{"compound": "GaAlN2", "space_group": "R3m", "system": "+1% uniaxial strain along [1-100], other dimensions held", "method": "HSE06@PBE", "calculated energy band gap [eV]": 3.90}
{"compound": "wurtzite ZnO", "space_group": "P63mc", "system": "+1.2% biaxial strain in the (0001) plane", "method": "r²SCAN", "calculated energy band gap [eV]": 1.23, "experimental value": "unstrained ZnO (P63mc): band gap = 3.2 eV (300 K)"}